Calculated properties

copper dialuminide (CuAl2) (space group I4/mcm), random substitution of copper by ruthenium, Cu-site fraction 9%, overall site fraction 2.9/100; PBEsol; N(EF) 0.35 states/(eV atom)
nickel disilicide (NiSi2) (space group Fm-3m), C1 fluorite lattice, fully relaxed shear along [11-2] on the (111) plane; r²SCAN (remark: not checked against measurements); engineering shear strain γ at the ideal shear strength 23.8 %
MoP (space group P-6m2), Y migration by the vacancy mechanism, on Mo's site, paired with a vacancy of Mo, rich limits set by the pure elements or spontaneous vacancies, ignoring other compounds; r²SCAN (remark: this method missed its lab check; a structure wasn't relaxed in its final electronic state; diffusion in real samples may be far faster); activation energy of diffusion with equilibrium vacancies, Mo-rich 6.10 eV; activation energy of diffusion with equilibrium vacancies, P-rich 4.69 eV
beta-Ga2O3 (space group C2/m), Ti on Ga's site next to interstitial O, charge 0, spin 1/2, on the Ga site with 6 O at a mean 2.00 Å, about C1 symmetry, nucleus: O with 3 Ga at 1.81 to 1.96 Å, 4.35 Å from the atom with the most spin; r²SCAN on HSE06 geometries (remark: this charge is never the stable one); ¹⁷O CQ 6.25 MHz; atomic spin population (Voronoi partitioning) 0.034 electrons
a-HfO2 with 6.7 surface OH sites per nm², band of the torsion of OH bonded to Hf (one mode per cell) at the reacting site before the step O-H* + MoO2Cl2 → O-MoO2Cl* + HCl, 1.2 nm² supercell; r²SCAN+rVV10 (remark: not checked against measurements; one small patch, and a learned potential made the glass); infrared band strength per cell for out-of-plane polarisation 28 km/mol
Ge(111) capped by a monolayer of H, one on each topmost Ge, etch step (*Ge)SiHCl2 + H(g) → *Ge• + SiH2Cl2(g) (H• breaking the last Si-Ge back bond, from the Si side), surface unit cell of 1.25 nm²; r²SCAN+rVV10 (remark: not checked against measurements); energy of adsorption before the reaction step (negative if bound) -0.04 eV; ΔE_rxn (separated reactants → separated products, most favourable site found) -1.09 eV
4H-silicon carbide (space group P63mc), F_C-B_Si, 4H polytype, charge +1, spin 1/2, on the hexagonal site of Si and the quasi-cubic site of C, about C1 symmetry, nucleus: F with 2 Si at 1.83 to 1.85 Å, part of the defect, 2.57 Å from the atom with the most spin; r²SCAN on HSE06 geometries (remark: this charge is never the stable one; in a test radical the isotropic part was over 25% off the all-electron value); ¹⁹F isotropic hyperfine interaction A_iso 1425 MHz; ¹⁹F axial hyperfine parameter (A∥ − a_iso)/2 53.3 MHz
Ni2Si (space group Pnma), interstitial Ga; r²SCAN (remark: not checked against measurements; it pushes an atom of Si off its site); dissolution energy of Ga, referenced to bulk Ga 3.67 eV